First-principles data

Q: What does HSE06 + SOC give for electrons in RbScS2 in R-3m?
A: The Seebeck coefficient at 900 K (doping 1e+18 per cm³) is -702 μV/K, the Seebeck coefficient at 900 K (doping 1e+19 per cm³) is -504 μV/K, the Seebeck coefficient at 900 K (doping 1e+20 per cm³) is -309 μV/K and the Seebeck coefficient at 900 K (doping 1e+21 per cm³) is -134 μV/K.